Simulation summary

| Formula | Case | Functional | Remark | Vertical transition level for charge +2 to +1 above the VBM of 4H-SiC [eV] | Franck-Condon shift in the final state of the +2 → +1 charge transition [eV] | Vertical transition level for charge +1 to +2 above the VBM of 4H-SiC [eV] | Franck-Condon shift in the final state of the +1 → +2 charge transition [eV] | ΔQ = (Σ m_i ΔR_i²)^½ between charge states +2 and +1 [amu^½ Å] |
|---|---|---|---|---|---|---|---|---|
| V_C near the interface of SiO2 on the polar faces of 4H-SiC | 5.8 Å into the 4H-SiC from interface 2, the C face, (000-1), of 4H-SiC against SiO2, at a site bonded to 4 Si | hybrid DFT (HSE06) | one site in one model; this method missed its lab check | 1.99 | 0.41 | 0.98 | 0.60 | 2.0 |